Simulation summary

| Compound | Symmetry | System | Functional | Frequency ω at which the normalized cumulative κ_L reaches 50% [cm^-1] | Frequency ω at which the normalized cumulative κ_L reaches 90% [cm^-1] |
|---|---|---|---|---|---|
| CaBO2(OH) | P21/c | at 300 K | DFT (r2SCAN) | 79 | 208 |
| trigonal HoCrTeO₆ | P-31c | 600 K | r²SCAN+U | 71 | 255 |
| monoclinic Rb₃VO(CO₃)(O₂)₂ | Cm | 300 K | DFT (r2SCAN) | 33 | 78 |
| orthorhombic CuAlSeS | I2₁2₁2₁ | 600 K | DFT (r2SCAN) | 34 | 69 |
| triclinic TlPTeO₅ | P-1 | 300 K | DFT (r2SCAN) | 64 | 393 |
| sillimanite (Al₂SiO₅) | Pnma | 600 K | DFT (r2SCAN) | 116 | 389 |
| rhombohedral YCu₃S₃ | R-3 | 300 K | DFT (r2SCAN) | 42 | 79 |
| hexagonal Mn₂Ge | P6₃/mmc | 600 K | DFT (r2SCAN) | 99 | 196 |
| IrAl3 | P63/mmc | at 600 K | DFT (r2SCAN) | 80 | 190 |
| MnCr2O4 | Fd-3m | at 600 K | r²SCAN+U | 86 | 261 |
| Ba2Mn2Bi2O | P63/mmc | at 300 K | r²SCAN+rVV10 | 44 | 69 |
| orthorhombic La₂HfO₅ | Cmcm | 600 K | DFT (r2SCAN) | 54 | 197 |